{"formula": "orthorhombic ReTaTe₄", "sg": "Pmmn", "xc": "r2SCAN+rVV10", "calculated band gap [eV]": 0.61}
{"formula": "trigonal SnCd₂SSe₂", "sg": "P3̄m1", "xc": "mBEEF", "calculated band gap [eV]": 0.00}
{"formula": "tetragonal Pt₄CdCa₂Ge₃", "sg": "P4̄m2", "xc": "HISS", "calculated band gap [eV]": 0.00}
{"formula": "monoclinic ZnCa₂O₂I₂", "sg": "C2/m", "xc": "r²SCAN", "calculated band gap [eV]": 3.66}
{"formula": "triclinic CH₃N₃O₂S", "sg": "P1̄", "case": "pressure: 0.5 GPa", "xc": "RS-DDH", "calculated band gap [eV]": 7.49}
{"formula": "tetragonal BiRb₂CsO₄", "sg": "I4̄2m", "xc": "SCAN", "calculated band gap [eV]": 2.36}
{"formula": "FeCo3Al2", "sg": "P4/mmm", "case": "+0.5% uniaxial strain along [001]", "xc": "PBEsol+SOC", "calculated band gap [eV]": 0.00}
{"formula": "tetragonal calcium titanate perovskite", "case": "shear strain of +0.75% between the [100] and [001] directions", "xc": "r2SCAN0", "calculated band gap [eV]": 4.89, "measured": "unstrained CaTiO3 (perovskite, Pnma): band gap 3.56 eV"}
{"formula": "orthorhombic CuSn₂O₃", "sg": "Pmmn", "xc": "HSE06+D3(BJ)", "calculated band gap [eV]": 0.00}
{"formula": "tetragonal GeS₂ (germanium disulfide)", "sg": "I4̄2d", "case": "-1.5% [001] uniaxial strain", "xc": "WC", "calculated band gap [eV]": 2.69, "measured": "unstrained GeS2 (amorphous): optical gap 3.15 eV"}
{"formula": "tetragonal Zr₃Ba₄S₁₀", "sg": "I4/mmm", "case": "-3% [110] uniaxial strain", "xc": "PBE0", "calculated band gap [eV]": 1.81}
{"formula": "orthorhombic Pt₆MnIn₅", "sg": "Immm", "xc": "HSE12", "calculated band gap [eV]": 0.00}
{"formula": "orthorhombic Be₂Cd₃Te₅", "sg": "Imm2", "xc": "HSE", "calculated band gap [eV]": 2.20}
{"formula": "trigonal PbZr₂SrBa₂O₉", "sg": "P3̄m1", "xc": "evGW@r2SCAN", "calculated band gap [eV]": 5.05}
{"formula": "monoclinic SnNbS₂Se₂", "sg": "C2/m", "case": "shear strain of +3% between the [010] and [001] directions", "xc": "HSE06+D3(BJ)", "calculated band gap [eV]": 0.00}
{"formula": "rhombohedral Al₄CdSb₄Te", "sg": "R3m", "xc": "r2SCANh", "calculated band gap [eV]": 1.97}